ScFe₂P₂ (space group I4/mmm, #139); DFT (r2SCAN); states at the Fermi level: 0.46 per eV per atom
SrWON₂ (space group Pmc2₁, #26); r2SCAN shifted to the HSE06 gap; refractive index at long wavelengths: 2.90; electronic permittivity: 8.40; refractive index at 589 nm: 3.40; birefringence at long wavelengths: 0.707; birefringence at 589 nm: 1.343; onset of direct absorption at 1 per μm: 2.19 eV
Pt₂InSi₂ (space group C2/m, #12); DFT (r2SCAN); calculated band gap with spin-orbit coupling: 0.00 eV
MgTiRhAl (space group F4̄3m, #216); DFT (r2SCAN); electron density of states mass: 3.0 m_e; effective density of conduction states at 300 K: 1.3e+20 per cm³; distance to the next conduction band: 0.25 eV; hole mass: 1.3 m_e; hole density of states mass: 7.2 m_e; effective density of valence states at 300 K: 4.9e+20 per cm³
NbMnNi (space group Imma, #74); DFT (r2SCAN); nearest neighbours (Mn–Ni): 2.43 Å; nearest neighbours (Nb–Ni): 2.83 Å
RbMgZnBr₅ (space group C2/c, #15); r2SCAN+rVV10; energy above hull: 32 meV/atom; cohesive energy: 2.98 eV/atom; density: 3.90 g/cm³
BiMgPaO₆ (space group P312, #149); hybrid DFT (HSE06); calculated least direct gap: 3.38 eV; calculated band gap with spin-orbit coupling: 3.21 eV; calculated least direct gap with spin-orbit coupling: 3.28 eV
Ba2InGa3 (space group Cm); DFT (r2SCAN); mean Bader charge (Ba): 1.14 e; mean Bader charge (In): -0.51 e; mean Bader charge (Ga): -0.59 e